Calculated properties

Compound & Case & Functional & Remark & Internuclear distance of the iridium-hydrogen bond [Å] & Shortest Ir–Ir bond [Å] & Largest bond length d(Ir–Ir) [Å] \\
\hline
bare Ir(111) & surface Ir atom (bonded to H and 9 Ir; level with the adsorbate-free surface's top heavy atom; one of 3 alike) beside reacted B2H6 (split into B2H3 (on Ir) and 3 × H (on Ir)), coverage 0.98 per nm² & r²SCAN+rVV10 & other products may be lower & 1.91 & 2.66 & 2.79 \\